Computed values

Compound  Symmetry  Method  RPA equilibrium volume [Å3/atom]
Ba₃TeS₂  P-3m1, No. 164  the RPA on the volume (on PBEsol's orbitals)  35.68
ordered MgSe₀.₂S₀.₈  R-3m, No. 166  the RPA on the volume (on PBEsol's orbitals)  17.93